PET-OMAD-S (machine-learned potential) predicts that Rb2KCu3AsP in R3m has a B$_0$ of 23 GPa.
HSE06 hybrid DFT gives Al$_3$Ga$_2$Hf in #115 a density of electronic states g(E) within roughly 0.4 eV on either side of the Fermi level of 0.297 states/eV per atom.
r2SCAN meta-GGA predicts that neutral antisite phosphorus on the antimony sublattice in As$_2$B$_4$PSb in #8 (48-atom cell) has an average outward relaxation of the first-neighbor shell around the defect of -0.204 Å and a greatest distance moved by any host atom of 0.208 Å.
r2SCAN+rVV10 predicts that the (100) surface of CoAgAl2 in I-4m2 (5.5 Å film) has a surface energy γ of 1.91 J/m².
GGA-PBEsol gives Fe$_2$Ni$_9$Ta in #123 an a of 3.548 Å and a lattice parameter c of 10.57 Å.
GGA-PBEsol predicts that Al$_3$In$_3$Rh$_2$ in #26 has an average distance between Al and its 12 nearest neighbours of 2.984 Å.
HSE06 hybrid DFT gives a (100) film of Al$_2$AsInP$_2$ (about 8 Å thick (on the ordered crystal's own axes)) an ionisation energy of 5.88 eV.
r2SCAN+D3(BJ) predicts that a neutral iodine vacancy defect in I$_6$NbV in #162 (24-atom cell) has an average outward relaxation of the first-neighbor shell around the defect of 0.417 Å and a greatest distance moved by any host atom of 0.539 Å.
GGA-PBEsol predicts that a neutral palladium vacancy defect (site 3 of 3) in Ba$_2$Pd$_4$Sn$_3$Sr in #115 (30-atom cell, from the pure elements) has a defect formation enthalpy ΔH$_f$ of 0.98 eV.
DFT-LDA gives a (0001) film of InSn$_3$ (about 11 Å thick) (remark: doubtful) a density of electronic states g(E) within roughly 0.2 eV on either side of the Fermi level of 0.464 states/eV per atom.
GGA-PBEsol gives the (100) surface of Ca3N2 in C2/m (12.1 Å film) a surface energy γ of 0.88 J/m².
DD-RSH-CAM gives a neutral tellurium vacancy defect in N$_2$STe$_2$Y$_4$ in #12 (27-atom cell) (remark: doubtful: the moment doesn't fit the electron count, so bands are partly filled on this k-mesh) a calculated largest energy gap near the Fermi level of 1.009 eV, a calculated energy gap between occupied and unoccupied states of 0.000 eV, a total spin moment m$_s$ of the cell of 1 μB and a largest on-site spin moment of 0.042 μB.
HSE06 hybrid DFT gives Ag$_3$Al$_4$Co$_4$CuNi$_4$ in #71 (remark: doubtful: it relaxed to a cell whose proportions differ from the given one's by over 8%) a net magnetization of 0.45 μ_B/atom.
r2SCAN meta-GGA predicts that neutral copper in an interstitial position in GeLi$_2$MgTe$_4$ in #82 (32-atom cell, from the pure elements) has a defect formation enthalpy ΔH$_f$ of 1.12 eV.
vdW-DF3-opt1 predicts that Al$_3$As$_4$In$_3$Sb$_2$ in #8 has a calculated energy gap between occupied and unoccupied states of 0.057 eV.
r2SCAN+rVV10 gives the CsNiCl3-type Cl$_3$CoRb (11$\bar{2}$0) surface (13.8 Å film) (remark: doubtful: the run may have ended in a false, metastable or unconverged electronic or spin state) an E$_{vac}$ − E$_{CBM}$ of 4.78 eV.
r2SCAN meta-GGA gives the Hf$_2$S (10$\bar{1}$1) surface in #194 (11.2 Å film) a density of electronic states g(E) within roughly 0.2 eV on either side of the Fermi level of 0.572 states/eV per atom.
HSE06 hybrid DFT gives a neutral Te vacancy in Sc2BiTe in R-3m (28-atom cell) a density of electronic states g(E) within roughly 0.4 eV on either side of the Fermi level of 0.439 states/eV per atom.
r2SCAN meta-GGA predicts that AlLiO$_6$Pb$_2$ in #146 has an a of 5.293 Å and a lattice parameter c of 14.16 Å.
r2SCAN meta-GGA predicts that the O$_4$VW (100) surface in #31 (5.6 Å film) has a largest on-site spin moment of 1.511 μB.
r2SCAN meta-GGA gives the Cu$_4$Ga$_2$ScZr (11$\bar{2}$0) surface in #187 (10.4 Å film) a surface energy γ of 1.80 J/m².
SCAN+rVV10 predicts that a (100) film of Au$_2$Si$_2$Yb (about 11 Å thick, with Pt for the outermost Au) has a work function of 4.39 eV.
BEEF-vdW gives the C$_3$Hf$_2$Ta$_2$ (11$\bar{2}$0) surface in #160 (6.4 Å film) a density of electronic states g(E) within roughly 0.2 eV on either side of the Fermi level of 0.591 states/eV per atom.
HISS predicts that the HgS$_2$SeZn$_2$ (11$\bar{2}$0) surface in #160 (5.9 Å film) has an ionisation energy of 6.68 eV.
GGA-PBEsol gives Al$_4$CoNi$_2$ in #166 a density of electronic states g(E) within roughly 0.4 eV on either side of the Fermi level of 0.284 states/eV per atom.
GGA-PBEsol predicts that nitrogen-site oxygen in GaN$_2$Ti$_3$ in #194 (1 in 16) has an energy of substitution of -1.23 eV.
MACE-MPA-0 (machine-learned potential) gives neutral antisite iridium on the silicon sublattice in Ca$_2$Ir$_3$Si in #166 (24-atom cell, from the pure elements) a defect formation enthalpy ΔH$_f$ of 0.90 eV.
DFT-LDA predicts that zinc-site aluminum in HgSe$_2$Zn in #115 (1 in 8) has a calculated energy gap between occupied and unoccupied states of 0.000 eV.
rev-vdW-DF2 predicts that AlGa$_3$S$_2$SeTe in #8 has an average distance between Te and its 3 nearest neighbours of 2.641 Å and an average distance between S and its 3 nearest neighbours of 2.386 Å.
MACE-MPA-0 (machine-learned potential) predicts that a neutral Bi vacancy in SrAuBi in P63mc (24-atom cell, from the pure elements) has a defect formation enthalpy ΔH$_f$ of 1.60 eV.
r2SCAN meta-GGA gives the (010) surface of PbSnS2 in C2/m (16.4 Å film) an average nearest-neighbour interatomic distance of 2.672 Å, a slab thickness between the outermost nuclei of 15.53 Å and a minimum distance between any two atoms of 2.617 Å.
r2SCAN meta-GGA predicts that oxygen-site nitrogen (next to 2 Al and 1 Pt) in AlO$_4$Pt in #109 (1 in 16) has an energy of substitution of 4.06 eV.